DFT results

crystal; symmetry; system; theory; E_vac − E_CBM [eV]
rubidium trisulfide (Rb2S3); Cmc21; (100)-oriented surface, 15.1 Å film; DFT (PBE); 3.09